First-principles data

When wurtzite AlP (under biaxial strain of +2% in the (0001) plane) is calculated with r2SCAN, the strain perpendicular to the (0001) plane is -0.893 %.

We ran r²SCAN+rVV10 on 1T-MnSe2 [P-3m1] (+0.75% biaxial strain in the (0001) plane) and found that its strain perpendicular to the (0001) plane is -0.923 %.